Compound  Space group  System  Theory  Remark  Result
AuCu2Sn  Ama2  (1 0 0) face, 6.7 Å film  PW91  -  average DOS within approximately ±0.2 eV of the Fermi level 0.455 states/eV per atom
Hf2Au  I4/mmm  (1 1 0) face, 4.5 Å film  DFT-PBE  -  average DOS within approximately ±0.2 eV of the Fermi level 1.575 states/eV per atom
Al  -  (111) thin film, about 9 Å thick  PBEsol+SOC  -  average DOS within approximately ±0.2 eV of the Fermi level 0.458 states/eV per atom
LaYC2I2  Cm  2D sheet, 1 layer  PBE+D3(BJ)  -  average DOS within approximately ±0.2 eV of the Fermi level 0.295 states/eV per atom
orthorhombic PdGe  -  (0 0 1) face, 6.2 Å film  DFT-r2SCAN  -  average DOS within approximately ±0.2 eV of the Fermi level 0.449 states/eV per atom
inverse Heusler Mn2RuSi  -  -  DFT-PBEsol  doubtful  average DOS within approximately ±0.2 eV of the Fermi level 0.315 states/eV per atom; Fermi-surface average of vF 2.387 10⁵ m/s; electron spin polarization in an energy window around EF 79.65 %; largest on-site spin moment 2.513 μ_B
L12 Ag3In  -  (1 1 1) face, 14.7 Å film  r²SCAN+SOC  doubtful  average DOS within approximately ±0.2 eV of the Fermi level 0.432 states/eV per atom
WGeSi  Fmm2  -  DFT (LDA)  -  average DOS within approximately ±0.2 eV of the Fermi level 0.183 states/eV per atom
CoPtGeSi  Pmc21  (0 1 0) face, 6.0 Å film  r²SCAN+rVV10  -  average DOS within approximately ±0.2 eV of the Fermi level 0.534 states/eV per atom
MnP-type PtGe  -  -  SCAN  -  average DOS within approximately ±0.2 eV of the Fermi level 0.235 states/eV per atom
Ca3Au  Pnma  (0 1 0) face, 9.7 Å film  DFT-PBEsol  doubtful  average DOS within approximately ±0.2 eV of the Fermi level 0.889 states/eV per atom
Ca2N  R-3m  -  DFT (LDA)  -  average DOS within approximately ±0.2 eV of the Fermi level 0.306 states/eV per atom; Fermi-surface average of vF 4.538 10⁵ m/s
BiTaS2Se2  Cm  sheet, 1 layer  PBE+D3(BJ)  -  average DOS within approximately ±0.2 eV of the Fermi level 0.221 states/eV per atom
rock-salt InAs  Fm-3m  (0 0 1) face, 11.3 Å film  rSCAN  -  average DOS within approximately ±0.2 eV of the Fermi level 0.468 states/eV per atom
FeB-type TiSi  Pnma  -  DFT (LDA)  -  average DOS within approximately ±0.2 eV of the Fermi level 0.290 states/eV per atom
ordered Hf0.5Ti0.5N  Pmmn  -  DFT (LDA)  -  average DOS within approximately ±0.2 eV of the Fermi level 0.336 states/eV per atom
Mo3CrN4  P-3m1  (10-10) face, 7.3 Å film  DFT-PBEsol  doubtful  average DOS within approximately ±0.2 eV of the Fermi level 0.710 states/eV per atom
fct CoPt  -  (1 1 0) face, 7.5 Å film  DFT-PBEsol  -  average DOS within approximately ±0.2 eV of the Fermi level 1.461 states/eV per atom; largest on-site spin moment 1.973 μ_B
NiPt  P-6m2  (11-20) face, 5.4 Å film  DFT-PBEsol  -  average DOS within approximately ±0.2 eV of the Fermi level 1.845 states/eV per atom; electron spin polarization in an energy window around EF -61.93 %; largest on-site spin moment 0.855 μ_B
TiMoPt2Ni2  Cm  (0 1 0) face, 4.1 Å film  DFT-PBEsol  -  average DOS within approximately ±0.2 eV of the Fermi level 1.213 states/eV per atom
TiSnS2Se2  P2/m  -  DFT-PBEsol  -  average DOS within approximately ±0.2 eV of the Fermi level 0.256 states/eV per atom
Sc2Al  P63/mmc  (10-10) face, 12.6 Å film  DFT-r2SCAN  -  average DOS within approximately ±0.2 eV of the Fermi level 0.841 states/eV per atom
Pd  -  (10-10) thin film, about 9 Å thick, with Ni for the outermost Pd  DFT-PBEsol  -  average DOS within approximately ±0.2 eV of the Fermi level 1.774 states/eV per atom; electron spin polarization in an energy window around EF -66.04 %; largest on-site spin moment 0.865 μ_B
Fe3Pt  -  (111) film, about 9 Å thick  DFT-PBE  -  average DOS within approximately ±0.2 eV of the Fermi level 1.217 states/eV per atom; largest on-site spin moment 2.855 μ_B
TaSTe  R3m  2D sheet, 2 layers  DFT-r2SCAN  -  average DOS within approximately ±0.2 eV of the Fermi level 0.703 states/eV per atom
Hf2TiC3  P-3m1  (10-10) face, 8.3 Å film  DFT-r2SCAN  -  average DOS within approximately ±0.2 eV of the Fermi level 0.489 states/eV per atom
1T-NiTe2  P-3m1  (11-20) surface, 5.8 Å film  DFT-PBE  -  average DOS within approximately ±0.2 eV of the Fermi level 0.754 states/eV per atom
MnCu  R-3m  (10-10) face, 4.9 Å film  rev-vdW-DF2  doubtful  average DOS within approximately ±0.2 eV of the Fermi level 1.374 states/eV per atom
TiW2  Fmmm  (1 0 0) face, 4.8 Å film  r²SCAN+rVV10  -  average DOS within approximately ±0.2 eV of the Fermi level 0.907 states/eV per atom
CsCl-type RuAl  -  -  DFT-PBEsol  -  average DOS within approximately ±0.2 eV of the Fermi level 0.803 states/eV per atom; Fermi-surface average of vF 5.517 10⁵ m/s
GaAl3  -  (100) film, about 13 Å thick ({211} on the underlying cubic axes)  vdW-DF-cx  -  average DOS within approximately ±0.2 eV of the Fermi level 0.416 states/eV per atom
Ti2HfCN2  I4/mmm  (110) surface, 6.6 Å film  DFT-PBE  -  average DOS within approximately ±0.2 eV of the Fermi level 0.281 states/eV per atom